DFT results

compound & space group & system & functional & remark & ¹¹B isotropic HFCC [MHz] & ¹¹B anisotropic hyperfine constant b (A∥ = a + 2b) [MHz] \\
\hline
h-boron nitride & P6$_3$/mmc & C dopant on a B site, at the measured lattice, charge 0, spin 1/2, about C3v symmetry, nucleus: B with 3 N at 1.44 to 1.45 Å, 3.54 Å from the atom with the most spin, mean of 3 alike & HSE & in a test radical the isotropic part was over 25% off the all-electron value & 0.04 & 0.52 \\